crystal & space group & case & theory & remark & ⁹¹Zr anisotropic hyperfine coupling constant b (A∥ = a + 2b) [MHz] \\
\hline
monoclinic zirconium dioxide & P2$_1$/c & F–Sr complex (F$_{O}$–Sr$_{Zr}$), charge 0, spin 1/2, on the O site with 3 Zr at a mean 2.09 Å, about C1 symmetry, nucleus: Zr with 7 O at 2.03 to 2.44 Å, 2.05 Å from the atom with the most spin & r²SCAN on HSE06 geometries & this charge is never the stable one; the isotropic part lacks core polarization; in a test radical the isotropic part was over 25% off the all-electron value & 0.73 \\